Computed values

We ran rVV10 on Rb2ZrCl6 (R-3) (+3.6% (11-20) biaxial strain) (remark: doubtful: the cell's symmetry or starting geometry may have kept it from a lower structure) and found that its elastic strain energy is 7.219 meV atom⁻¹ and its half-trace of the in-plane stress tensor (compression negative) is 1.068 GPa.

When GaPOS3 (P1) (under uniaxial strain of +2.4% in the [001] direction) is calculated with vdW-DF, the elastic strain energy is 0.992 meV atom⁻¹ and the stress along the uniaxial loading direction (positive for tension) is 0.610 GPa.

When ordered Si0.1Ge0.9 (I-4m2) (under uniaxial strain of -1.6% in the [110] direction) is calculated with r2SCAN meta-GGA, the elastic strain energy is 1.933 meV atom⁻¹ and the stress along the uniaxial loading direction (positive for tension) is -1.701 GPa.

When zircon-type HfSiO4 (-1% (100) biaxial strain) is calculated with WC, the elastic strain energy is 3.895 meV atom⁻¹ and the half-trace of the in-plane stress tensor (compression negative) is -5.981 GPa.

When ZnPbSn2P3Sb (P1) (-0.5% (100) biaxial strain) is calculated with GAM, the elastic strain energy is 0.253 meV atom⁻¹ and the half-trace of the in-plane stress tensor (compression negative) is -0.251 GPa.

We ran PET-OMat-S (machine-learned potential) on BaMgPd2Zn2 (P-3m1) (-0.5% (11-20) biaxial strain) and found that its elastic strain energy is 0.251 meV atom⁻¹ and its half-trace of the in-plane stress tensor (compression negative) is -0.376 GPa.

We ran r²SCAN+D3(BJ) on HfSe3 (P21/m) (under uniaxial strain of -0.75% in the [010] direction) and found that its elastic strain energy is 0.613 meV atom⁻¹ and its stress along the uniaxial loading direction (positive for tension) is -1.066 GPa.

We ran BEEF-vdW on Pb3SeTe2 (Immm) (+1% biaxial strain in the (001) plane) and found that its elastic strain energy is 1.555 meV atom⁻¹ and its half-trace of the in-plane stress tensor (compression negative) is 0.718 GPa.

We ran AM05 on delafossite CuInO2 (R-3m) (under uniaxial strain of +1.5% in the [11-20] direction) and found that its elastic strain energy is 1.217 meV atom⁻¹ and its stress along the uniaxial loading direction (positive for tension) is 1.876 GPa.

When CrB-type YGe (under uniaxial strain of -3.6% in the [100] direction) is calculated with r²SCAN+SOC (remark: doubtful), the elastic strain energy is 11.19 meV atom⁻¹.

When KMg4SbBi2 (P4/mmm) (under uniaxial strain of +2.4% in the [001] direction) is calculated with PBEsol+D3(BJ), the elastic strain energy is 2.259 meV atom⁻¹ and the stress along the uniaxial loading direction (positive for tension) is 1.024 GPa.

When Si2CN4 (Aea2) (+2.4% [100] uniaxial strain, lateral dimensions fixed) is calculated with GFN1-xTB (tight binding), the elastic strain energy is 4.610 meV atom⁻¹ and the stress along the uniaxial loading direction (positive for tension) is 4.247 GPa.

We ran DFT (PBEsol) on Sr3Sc2O6 (I4/mmm) (+2.4% (001) biaxial strain) (remark: doubtful: two programs disagree under PBEsol) and found that its elastic strain energy is 12.01 meV atom⁻¹.

When Sr3Ti2SnO9 (P-3m1) (under uniaxial strain of -1.2% in the [11-20] direction) is calculated with rigid-ion Morse (force field), the elastic strain energy is 1.411 meV atom⁻¹ and the stress along the uniaxial loading direction (positive for tension) is -3.031 GPa.

We ran r²SCAN+SOC on Li3SbS4 (P-43m) (-0.5% (001) biaxial strain) and found that its elastic strain energy is 0.141 meV atom⁻¹ and its half-trace of the in-plane stress tensor (compression negative) is -0.210 GPa.

We ran HSEsol on ordered Sn0.875Si0.125 (R3m) (+1.5% (11-20) biaxial strain) and found that its elastic strain energy is 4.669 meV atom⁻¹ and its half-trace of the in-plane stress tensor (compression negative) is 1.541 GPa.

When ZnO (+2% [11-20] uniaxial strain, lateral dimensions fixed) is calculated with DFT (PBEsol), the elastic strain energy is 2.931 meV atom⁻¹ and the stress along the uniaxial loading direction (positive for tension) is 3.962 GPa.

We ran r²SCAN+D4 on CdTe (under uniaxial strain of +1.5% in the [110] direction) and found that its elastic strain energy is 0.942 meV atom⁻¹ and its stress along the uniaxial loading direction (positive for tension) is 0.577 GPa.

We ran MACE-MPA-0 (machine-learned potential) on BaSi2 (P4332) (-2% (111) biaxial strain) and found that its elastic strain energy is 7.386 meV atom⁻¹ and its half-trace of the in-plane stress tensor (compression negative) is -2.398 GPa.

When ScAlN2 (Pmc21) (+0.75% uniaxial strain along [010]) is calculated with TM, the elastic strain energy is 0.318 meV atom⁻¹ and the stress along the uniaxial loading direction (positive for tension) is 0.998 GPa.

When ordered Ba0.5Ca0.5InAlTe4 (P422) (-2% (001) biaxial strain) is calculated with DFT (PBEsol), the elastic strain energy is 4.653 meV atom⁻¹ and the half-trace of the in-plane stress tensor (compression negative) is -1.146 GPa.

We ran EAM (force field) on PtAu4 (I4/m) (-0.75% biaxial strain in the (100) plane) and found that its elastic strain energy is 0.980 meV atom⁻¹ and its half-trace of the in-plane stress tensor (compression negative) is -1.165 GPa.

We ran rVV10 on MoO3-II (P21/m) (-0.75% uniaxial strain along [001]) and found that its elastic strain energy is 0.080 meV atom⁻¹ and its stress along the uniaxial loading direction (positive for tension) is -0.266 GPa.

When SrNiAuCd (R3m) (+4.5% (11-20) biaxial strain) is calculated with HSE06 hybrid DFT (remark: doubtful), the elastic strain energy is 19.47 meV atom⁻¹.

When SbS2 (C2/m) (+1% (001) biaxial strain) is calculated with rVV10, the elastic strain energy is 1.194 meV atom⁻¹ and the half-trace of the in-plane stress tensor (compression negative) is 0.767 GPa.

We ran MACE-MPA-0 (machine-learned potential) on Mg2PN3 (Cmc21) (under uniaxial strain of +1% in the [001] direction) and found that its elastic strain energy is 0.594 meV atom⁻¹ and its stress along the uniaxial loading direction (positive for tension) is 1.748 GPa.

We ran DFT (PBEsol) on GaAl2As2Sb (Imm2) (+1.2% (010) biaxial strain) and found that its elastic strain energy is 2.876 meV atom⁻¹ and its half-trace of the in-plane stress tensor (compression negative) is 1.578 GPa.

We ran r2SCAN meta-GGA on cubic AlN (F-43m) (+3.6% shear deformation between [001] and [110]) and found that its elastic strain energy is 8.287 meV atom⁻¹ and its shear stress component is 7.069 GPa.

When GaAl2B2N5 (R3m) (-1.5% (0001) biaxial strain) is calculated with DFT (PBEsol), the elastic strain energy is 6.942 meV atom⁻¹ and the half-trace of the in-plane stress tensor (compression negative) is -8.403 GPa.

We ran DFT (PBEsol) on InAlP2 (I-42d) (+3% biaxial strain in the (001) plane) and found that its elastic strain energy is 12.41 meV atom⁻¹ and its half-trace of the in-plane stress tensor (compression negative) is 2.911 GPa.

We ran SCAN+rVV10 on rhombohedral graphite (C) (R-3m) (under uniaxial strain of -1% in the [11-20] direction) and found that its elastic strain energy is 3.187 meV atom⁻¹ and its stress along the uniaxial loading direction (positive for tension) is -11.16 GPa.

We ran r²SCAN+SOC on delafossite YCuO2 (R-3m) (-2% (11-20) biaxial strain) and found that its elastic strain energy is 10.34 meV atom⁻¹ and its half-trace of the in-plane stress tensor (compression negative) is -5.476 GPa.